First-principles data

compound & space group & system & method & remark & result \\
\hline
Ag2MgSiTe4 & I-4 & temperature: 300 & Boltzmann equation in r2SCAN+rVV10 & - & κ$_l$,avg (300 K, phonon BTE, r2SCAN) 0.82 W/(m K); smallest principal value of the lattice thermal conductivity tensor at 300 K from the Boltzmann transport equation with r²SCAN 0.77 W/(m K); max/min LTC anisotropy at 300 K (DFT-r2SCAN + BTE) 1.09; mode-averaged phonon linewidth normalized by frequency at 300 K in r2SCAN with van der Waals corrections 4.1 %; relative coherence contribution to the lattice thermal conductivity at 300 K (dispersion-corrected r2SCAN) 11.23 % \\
TiSn$_4$O$_{10}$ & P-42$_1$m & temperature: 300 & Boltzmann equation in r2SCAN & - & κ$_l$,avg (300 K, phonon BTE, r2SCAN) 6.14 W/(m K); smallest principal value of the lattice thermal conductivity tensor at 300 K calculated with the r²SCAN functional 4.64 W/(m K); max/min LTC anisotropy at 300 K (DFT-r2SCAN + BTE) 1.48; mean relative phonon linewidth at 300 K (BTE, r2SCAN) 3.23 %; fractional contribution of intermode tunnelling to κ$_{ph}$ at T = 300 K from the phonon Boltzmann equation in r2SCAN 15.65 % \\
RbTlTiO3 & Pnma & temperature: 300 & Boltzmann equation in r2SCAN+rVV10 & - & κ$_l$,avg (300 K, phonon BTE, r2SCAN) 1.01 W/(m K); lattice thermal conductivity along the least conductive direction at 300 K (dispersion-corrected r2SCAN) 0.67 W/(m K); lattice thermal conductivity anisotropy κ$_{max}$/κ$_{min}$ at 300 K (dispersion-corrected r2SCAN) 2.42; mode-averaged phonon linewidth normalized by frequency at 300 K in r2SCAN with van der Waals corrections 6.8 %; fractional contribution of intermode tunnelling to κ$_{ph}$ at T = 300 K from the phonon Boltzmann equation in r2SCAN 27.00 % \\
AgCuZnSnTe$_4$ & I-4 & temperature: 300 & Boltzmann equation in r2SCAN+rVV10 & - & κ$_l$,avg (300 K, phonon BTE, r2SCAN) 3.42 W/(m K); smallest principal value of the lattice thermal conductivity tensor at 300 K from the Boltzmann transport equation with r²SCAN 3.12 W/(m K); max/min LTC anisotropy at 300 K (DFT-r2SCAN + BTE) 1.15; mode-averaged phonon linewidth normalized by frequency at 300 K in r2SCAN with van der Waals corrections 2.3 %; fractional contribution of intermode tunnelling to κ$_{ph}$ at T = 300 K from the phonon Boltzmann equation in r2SCAN 2.32 % \\
Li$_3$VS$_4$ & I-42m & temperature: 300, grain: 20 & Boltzmann equation in r2SCAN & - & κ$_l$,avg (300 K, phonon BTE, r2SCAN) 4.46 W/(m K); smallest principal value of the lattice thermal conductivity tensor at 300 K from the Boltzmann transport equation with r²SCAN 4.06 W/(m K); max/min LTC anisotropy at 300 K (DFT-r2SCAN + BTE) 1.15; mean relative phonon linewidth at 300 K (BTE, r2SCAN) 2.90 %; fractional contribution of intermode tunnelling to κ$_{ph}$ at T = 300 K from the phonon Boltzmann equation in r2SCAN 3.97 %; mean phonon thermal conductivity κ$_{ph}$ at 300 K and 20 nm grain size calculated with the r2SCAN functional 2.04 W/(m K) \\
HfSnO4 & P2/c & temperature: 300 & Boltzmann equation in r2SCAN & - & κ$_l$,avg (300 K, phonon BTE, r2SCAN) 16.01 W/(m K); smallest principal value of the lattice thermal conductivity tensor at 300 K from the Boltzmann transport equation with r²SCAN 13.01 W/(m K); max/min LTC anisotropy at 300 K (DFT-r2SCAN + BTE) 1.39; mean relative phonon linewidth at 300 K (r2SCAN) 1.1 %; r2SCAN coherence fraction κ$_C$/(κ$_P$ + κ$_C$) at 300 K 1.96 % \\
PbZrO$_4$ & P2/c & temperature: 300 & Boltzmann equation in r2SCAN & - & κ$_l$,avg (300 K, phonon BTE, r2SCAN) 9.12 W/(m K); smallest principal value of the lattice thermal conductivity tensor at 300 K from the Boltzmann transport equation with r²SCAN 7.20 W/(m K); max/min LTC anisotropy at 300 K (DFT-r2SCAN + BTE) 1.50; mean relative phonon linewidth at 300 K (BTE, r2SCAN) 1.73 %; fractional contribution of intermode tunnelling to κ$_{ph}$ at T = 300 K from the phonon Boltzmann equation in r2SCAN 3.92 % \\
CuGeAsTe & Pca2$_1$ & temperature: 300 & Boltzmann equation in r2SCAN & without scattering by electrons & κ$_l$,avg (300 K, phonon BTE, r2SCAN) 7.08 W/(m K); smallest principal value of the lattice thermal conductivity tensor at 300 K from the Boltzmann transport equation with r²SCAN 6.69 W/(m K); max/min LTC anisotropy at 300 K (DFT-r2SCAN + BTE) 1.11 \\
Bi$_4$CdSe$_7$ & P2$_1$/m & temperature: 300 & Boltzmann equation in r2SCAN+rVV10 & - & κ$_l$,avg (300 K, phonon BTE, r2SCAN) 0.57 W/(m K); smallest principal value of the lattice thermal conductivity tensor at 300 K from the Boltzmann transport equation with r²SCAN 0.34 W/(m K); max/min LTC anisotropy at 300 K (DFT-r2SCAN + BTE) 2.51; mean relative phonon linewidth at 300 K (BTE, r2SCAN) 7.58 %; fractional contribution of intermode tunnelling to κ$_{ph}$ at T = 300 K from the phonon Boltzmann equation in r2SCAN 48.36 % \\
ordered CaTe$_{0.25}$Se$_{0.75}$ & R3m & temperature: 300 & Boltzmann equation in r2SCAN & - & κ$_l$,avg (300 K, phonon BTE, r2SCAN) 3.05 W/(m K); smallest principal value of the lattice thermal conductivity tensor at 300 K from the Boltzmann transport equation with r²SCAN 1.76 W/(m K); max/min LTC anisotropy at 300 K (DFT-r2SCAN + BTE) 2.10; mean relative phonon linewidth at 300 K (BTE, r2SCAN) 1.68 %; fractional contribution of intermode tunnelling to κ$_{ph}$ at T = 300 K from the phonon Boltzmann equation in r2SCAN 2.74 % \\
NaYSe$_2$ & R-3m & temperature: 300 & Boltzmann equation in r2SCAN & - & κ$_l$,avg (300 K, phonon BTE, r2SCAN) 4.46 W/(m K); smallest principal value of the lattice thermal conductivity tensor at 300 K from the Boltzmann transport equation with r²SCAN 1.74 W/(m K); max/min LTC anisotropy at 300 K (DFT-r2SCAN + BTE) 3.33; mean relative phonon linewidth at 300 K (r2SCAN) 1.7 %; fractional contribution of intermode tunnelling to κ$_{ph}$ at T = 300 K from the phonon Boltzmann equation in r2SCAN 2.64 % \\
ordered AlSb$_{0.5}$As$_{0.5}$ & I-42d & temperature: 300 & Boltzmann equation in r2SCAN & - & κ$_l$,avg (300 K, phonon BTE, r2SCAN) 43.53 W/(m K); smallest principal value of the lattice thermal conductivity tensor at 300 K from the Boltzmann transport equation with r²SCAN 40.73 W/(m K); max/min LTC anisotropy at 300 K (DFT-r2SCAN + BTE) 1.10; mean relative phonon linewidth at 300 K (BTE, r2SCAN) 0.23 %; fractional contribution of intermode tunnelling to κ$_{ph}$ at T = 300 K from the phonon Boltzmann equation in r2SCAN 0.48 % \\